* clean Mo(110), MoCl5 adsorbed on a full inhibitor layer of trimethoxy(propyl)silane (bound by Si(nPr)(OMe)3 → SiC5H13O2* + CH2O* + ½ H2; 2.0 per nm²), 1.54 nm² cell: r2SCAN+rVV10 (remark: the adsorbed precursor is ionized, so this holds only at about one per cell) closest approach of the molecule's Cl to any inhibitor C atom 3.07 angstrom, precursor Mo height above the top non-hydrogen atom of the undisturbed layer 1.0 angstrom, net Bader charge of the adsorbed molecule -0.87 e